Computed values

rutile SnO2 (P42/mnm), Zn_Sn-Zn_Sn, charge -3, spin 1/2, about Cs symmetry, nucleus: Sn with 6 O at 2.01 to 2.10 Å, 3.69 Å from the atom with the most spin / PBEsol on HSE06 geometries (remark: a mean over unlike nuclei or directions; another electronic state than HSE06's) / net spin within the atom's Voronoi cell: 0.000 electrons
α-quartz GeO2 (P3121), Y on Ge's site next to interstitial H, charge +1, spin 1/2, about C1 symmetry, nucleus: Y with 7 O at 2.01 to 3.03 Å, part of the defect, 3.03 Å from the atom with the most spin / DD-PBE0 on HSE06 geometries (remark: a lower, rearranged state exists) / net spin within the atom's Voronoi cell: -0.002 electrons